1. B2NP (P-6m2): MACE-MPA-0+D3(BJ) (machine-learned potential) (remark: doubtful: it relaxed to a cell whose proportions differ from the given one's by over 8%) minimum optical phonon frequency ω_min at the Γ point (imaginary modes negative) -196.0 cm-1
2. ScInO3 (R3c), -1.2% biaxial strain in the (0001) plane: GGA-PBEsol calculated smallest direct gap 2.939 eV
3. AgZn2GaO4 (P2/m), at 4 GPa: GGA-PBEsol maximum first-shell O–neighbour separation r_max 2.237 angstrom, dilatation ΔV/V -2.516 %
4. ZrTi3N4 (I4/mmm): PW91 (remark: doubtful: it includes the strain energy of another functional's geometry) relative energy vs. P4/mmm ordering 5.696 meV/atom